compound & space group & functional & volume [Å³ per atom] \\
\hline
La2TaN3O & Immm & r2SCAN+rVV10 & 14.7 \\
Pd3CuIn2 & P4/mmm & PET-OMat-S (machine-learned potential) & 16.5 \\
Ga5Sc4Ca & P4/mmm, no. 123 & r2SCAN & 19.6 \\
BeSiAs2 & Pmn2_1, no. 31 & r2SCAN & 19.1 \\
TlLi2AsSe4 & I-42m, no. 121 & LDA & 23.4 \\
NiPdF6 & R-3, no. 148 & r2SCAN & 11.6 \\
VNbGa4P2O16 & I-4, no. 82 & SG4 & 18.0 \\
Bi2Ca2SbPO8 & Cm, no. 8 & PBEsol & 16.7 \\